Computed values

Task: estimate the DFT (PBEsol) result for orthorhombic Ni6SnPb [Cmmm].
Answer: DOS near E_F (about ±0.4 eV) 0.958 states/eV per atom, Hill-averaged shear modulus G_H 59.81 GPa, Hill Young's modulus E_H 161.5 GPa, maximum phonon frequency at Γ (simulation cell) 260.6 cm⁻¹, excess enthalpy over a mechanical mixture of I4/mmm Ni3Sn and I4/mmm Ni3Pb 2.524 meV/atom and ν_H 0.350

Task: estimate the DFT (r2SCAN) result for tetragonal TaPt2 [I4/mmm].
Answer: DOS near E_F (about ±0.4 eV) 0.360 states/eV per atom and maximum phonon frequency at Γ (simulation cell) 181.1 cm⁻¹

Q: What does hybrid DFT (HSE06) give for monoclinic ordered BaSn0.5Ge0.5 [C2]?
A: The DOS near E_F (about ±0.4 eV) is 0.306 states/eV per atom.

Q: What does DFT (r2SCAN) give for orthorhombic CaNiPt2Al2 [Cmmm]?
A: The DOS near E_F (about ±0.4 eV) is 0.330 states/eV per atom, the maximum phonon frequency at Γ (simulation cell) is 385.2 cm⁻¹ and the excess enthalpy over a mechanical mixture of P6/mmm CaNi3Al2 and P6/mmm CaPt3Al2 is -44.30 meV/atom.

Q: What does DFT (r2SCAN) give for tetragonal CaLa2SnC [P4/mmm]?
A: The DOS near E_F (about ±0.4 eV) is 0.274 states/eV per atom and the maximum phonon frequency at Γ (simulation cell) is 426.6 cm⁻¹.

Q: What does DFT (PBEsol) give for trigonal Ag2CuAl9 [P-3m1] (remark: doubtful)?
A: The DOS near E_F (about ±0.4 eV) is 0.321 states/eV per atom.

Q: What does DFT (r2SCAN) give for monoclinic In2Ge2ScGaTe6 [C2]?
A: The DOS near E_F (about ±0.4 eV) is 0.291 states/eV per atom and the maximum phonon frequency at Γ (simulation cell) is 194.8 cm⁻¹.

Q: What does DFT (LDA) give for In2B5N6P [R3m]?
A: The DOS near E_F (about ±0.4 eV) is 0.172 states/eV per atom.

Task: estimate the DFT (r2SCAN) result for Ba4Ca4GaSn3 [P1].
Answer: DOS near E_F (about ±0.4 eV) 0.766 states/eV per atom, maximum phonon frequency at Γ (simulation cell) 167.0 cm⁻¹ and excess enthalpy over a mechanical mixture of C2/m BaCaGa and C2/m BaCaSn -0.109 meV/atom

Task: estimate the DFT (r2SCAN) result for MnP-type PtGe.
Answer: DOS near E_F (about ±0.4 eV) 0.257 states/eV per atom

Task: estimate the optB88-vdW result for Lu2AgP2O [C2/m].
Answer: DOS near E_F (about ±0.4 eV) 0.068 states/eV per atom

Task: estimate the DFT (LDA) result for tetragonal Pt8B3C [P422] (lattice fixed to that of Fe8B3C).
Answer: DOS near E_F (about ±0.4 eV) 0.371 states/eV per atom

Task: estimate the BLYP result for hexagonal InTa3B8 [P6/mmm].
Answer: DOS near E_F (about ±0.4 eV) 0.285 states/eV per atom

Task: estimate the DFT (PBEsol) result for orthorhombic V6Mo3ZnW2 [Immm].
Answer: DOS near E_F (about ±0.4 eV) 0.797 states/eV per atom, Hill-averaged shear modulus G_H 81.58 GPa, Hill Young's modulus E_H 218.9 GPa, ν_H 0.342, polycrystalline P-wave velocity 5.779 km s⁻¹ and aggregate shear-wave velocity V_S 2.832 km s⁻¹

Q: What does DFT (r2SCAN) give for Pb3Hg5S6Se2 [P3m1] (on the lattice of Cd3Hg5S6Se2)?
A: The DOS near E_F (about ±0.4 eV) is 0.120 states/eV per atom.

Q: What does DFT (r2SCAN) give for orthorhombic Y2MnV3Al4C2 [Fmmm] (remark: not the ground state)?
A: The DOS near E_F (about ±0.4 eV) is 0.440 states/eV per atom, the electron spin polarization in an energy window around E_F is -4.69 % and the largest atomic spin magnetic moment is 2.695 Bohr magnetons.